Compound; Symmetry; Functional; B0 [GPa]
Ti4Ni2C; Fd-3m; r²SCAN; 184